Crystal	System	Theory	Remark	Result
amorphous indium gallium zinc oxide with an atomic ratio of In:Ga:Zn = 1:1:2	O atom (bonded to 1 Ga and 3 Zn; to 1 Ga and 2 Zn without the defect; 2.60 Å from the defect) at interstitial H (charge -1; as H on metal; nearest metals Zn at 1.7 Å, In at 1.9 Å, Ga at 2.9 Å, Zn at 3.4 Å and Zn at 3.5 Å)	r2SCAN	not checked against measurements; a learned potential made the glass; usually not the lowest form at this charge; without the cell's charged background, about 0.2 eV higher per unit of positive charge; with the core hole its sign may differ	O 1s BE shift (initial state only) vs. mean O BE of the defect-free film 0.49 eV; defect-induced initial-state shift in the O 1s binding energy of the same atom 0.57 eV
clean Si(001)-2x1, one Ge in the nearest non-bonded like site of the top layer	reaction SiH4(g) → SiH3* + H* (dissociative adsorption) at the two atoms of one dimer (bare Si and bare Si), surface cell area 2.36 nm²	rev-vdW-DF2//r²SCAN+rVV10	not checked against measurements	adsorption energy before reaction (negative if bound) -0.38 eV; overall reaction energy, from the separated reactants to the product -2.02 eV
Al/Ir-terminated IrAl(110) with one Al atom 2.2 Å below the surface replaced by As	-	rev-vdW-DF2	this method missed its lab check on pure metals	substitutional impurity formation energy (μ_As set by gaseous AsH3 minus 3/2 H2, μ_Al by bulk solid Al) 1.85 eV; energy of the impurity at this site relative to the same kind of site 4.4 Å deep (negative means more stable here) -0.76 eV
the gas-phase ligand exchange TiF4 + SiH(CH3)3 → TiHF3 + SiF(CH3)3	-	transition-state theory with Eckart tunneling on PBE0-D3(BJ)//ωB97X-D3(BJ)	not checked against measurements	log10 k at 100 °C (high-pressure limit, k in cm³ molecule⁻¹ s⁻¹) -26.5; log10 k at 200 °C (high-pressure limit, k in cm³ molecule⁻¹ s⁻¹) -23.9; log10 k at 300 °C (high-pressure limit, k in cm³ molecule⁻¹ s⁻¹) -22.1; log10 k at 400 °C (high-pressure limit, k in cm³ molecule⁻¹ s⁻¹) -20.9